First-principles data

1. near-interface Ge dangling bond (Ge_3 back-bonds) with added OH, HfO<sub>2</sub> on Ge(001), in the germanium, 0.4 Å away from interface 1 with HfO<sub>2</sub>, top (001) face: HISS (remark: one site in one model; the site was built around H, so may be tight; a lower structure may be missing; the passivant also bonds to other atoms; includes a wider rearrangement of the stack; not checked against measurements) passivation energy relative to molecular O<sub>2</sub> and H<sub>2</sub>, E<sub>F</sub> at Ge mid-gap, negative when exothermic -3.06 eV, defect passivation energy with H<sub>2</sub>O as the reactant and 1/2 H<sub>2</sub> as the byproduct (Fermi energy at the center of the germanium bandgap, negative if exothermic) -0.30 eV